Calculated properties

r2SCAN predicts that a slab cut parallel to the (11-20) plane of Al2SrH2 (about 14 Å thick, with Cl for the outermost H) has a workfunction of 4.34 eV.
r²SCAN+rVV10 predicts that a TiTa2O6(0 0 1) slab (P4_2/mnm) (13.3 Å film) has a workfunction of 3.42 eV.
HSEsol+SOC predicts that a CuPdYLa(1 1 0) slab (F-43m) (5.0 Å film) has a workfunction of 2.68 eV.
HSE03+SOC gives a slab cut parallel to the (110) plane of LaMg8 (about 14 Å thick ({100} on the underlying cubic axes), with In for the outermost Mg) a workfunction of 4.02 eV.
LDA predicts that a PtRuW2(1 0 0) slab (I4/mmm) (7.8 Å film) has a workfunction of 4.72 eV.
r2SCAN gives the (11-20) surface of SrPtAl2 (R-3m) (6.5 Å film) a workfunction of 3.66 eV.
r²SCAN+SOC predicts that a ZnCuRhHf(1 1 0) slab (F-43m) (10.9 Å film) has a workfunction of 4.26 eV.
HSE06 gives the (010) surface of Ti3InN (C2/m) (6.2 Å film) a workfunction of 3.82 eV.